{"formula": "full-Heusler Pd₂LiGe", "xc": "DFT-PBEsol", "formation energy [eV atom⁻¹]": -0.63}
{"formula": "La2O2Te", "sg": "I4/mmm", "xc": "PBE0", "calculated minimum direct band gap [eV]": 3.73}